DFT results

compound & symmetry & functional & result \\
\hline
ordered NaHf$_{0.5}$Zr$_{1.5}$N$_{3}$ & Cm, monoclinic & r2SCAN meta-GGA & highest Gamma-point phonon wavenumber of the calculated cell 672.9 cm^-1; energy relative to the composition-weighted average of NaHf$_{2}$N$_{3}$ and NaZr$_{2}$N$_{3}$ in their P-3m1 forms 0.779 meV atom⁻¹ \\
GaSbSe & Pm, monoclinic & PET-OMAD-S+D3(BJ) (machine-learned potential) & highest Gamma-point phonon wavenumber of the calculated cell 270.5 cm^-1 \\
ordered Ba$_{0.5}$Ca$_{0.5}$N$_{6}$ & Pm, monoclinic & HSE06 hybrid DFT & highest Gamma-point phonon wavenumber of the calculated cell 2284 cm^-1 \\
Al$_{2}$HfO$_{5}$ & Cmcm, orthorhombic & r²SCAN+D3(BJ) & highest Gamma-point phonon wavenumber of the calculated cell 873.3 cm^-1 \\
CaOBr & C2/m, monoclinic & MACE-MPA-0+D3(BJ) (machine-learned potential) & highest Gamma-point phonon wavenumber of the calculated cell 967.2 cm^-1 \\
Li$_{6}$Br$_{2}$ICl$_{3}$ & P1, triclinic & r2SCAN meta-GGA & highest Gamma-point phonon wavenumber of the calculated cell 382.4 cm^-1; energy relative to the composition-weighted average of Li$_{3}$BrI$_{2}$ and Li$_{3}$BrCl$_{2}$ in their Imm2 forms 10.09 meV atom⁻¹ \\
HfPd$_{2}$Pt & P4/mmm, tetragonal & PET-OMAD-S (machine-learned potential) & highest Gamma-point phonon wavenumber of the calculated cell 199.7 cm^-1; energy relative to the composition-weighted average of HfPd$_{3}$ and HfPt$_{3}$ in their Pm-3m forms -18.09 meV atom⁻¹ \\
MgK2ZnH4F2 & I4/mmm & B3LYP & highest Gamma-point phonon wavenumber of the calculated cell 1481 cm^-1 \\